When Be2Zn3S2Se3 (space group R3m, No. 160) is calculated with r²SCAN, the electron band mass is 0.22 mₑ.
When Sn2Ge2S2TeSe (space group Pm, No. 6) is calculated with r2SCAN+rVV10, the mean nearest-neighbour (NN) distance of selenium for a coordination number of 3 is 2.575 Å and the mean nearest-neighbour (NN) distance of tellurium for a coordination number of 3 is 2.743 Å.
We ran r2SCAN+rVV10 on Bi2Te2O7 (space group C2/m, No. 12) and found that its volume is 16.1 Å^3/atom.
When LaGa2Si2 (space group P-3m1, No. 164) is calculated with r²SCAN, the density of states N(E) averaged over approximately EF ± 0.2 eV is 0.379 states/eV per atom, the Drude plasma energy ħω_p averaged over directions is 4.170 eV, the in-plane Drude plasma frequency is 4.805 eV, the intraband plasma frequency ωp (E ∥ c) is 2.447 eV, the directionally averaged resistivity–mean free path product is 18.88 10⁻¹⁶ Ω m² and the (ρλ)_ab is 15.03 10⁻¹⁶ Ω m².
We ran PET-OMat-S+D3(BJ) (machine-learned potential) on Zn2SnGeN4 (space group I-4, No. 82) and found that its compression modulus is 152 GPa.
When ordered Sb0.5As2.5Ga2 (space group R3m, No. 160) is calculated with r²SCAN, the heat of formation is -0.24 eV/atom.
When NaAgSe (space group P6_3/mmc, No. 194) is calculated with HSE06, the theoretical bandgap is 0.66 eV.
We ran r²SCAN on Pd6FeCoAg4 (space group I4/mmm, No. 139) (remark: not the ground state) and found that its density of states N(E) averaged over approximately EF ± 0.4 eV is 0.489 states/eV per atom, its spin polarization near EF is -38.70 %, its largest normal-mode wavenumber at the simulation cell's Brillouin-zone center is 243.1 cm⁻¹, its largest atomic spin magnetic moment is 3.483 Bohr magnetons and its formation energy referenced to the P4/mmm phases of Pd3FeAg2 and Pd3CoAg2 is -12.14 meV/atom.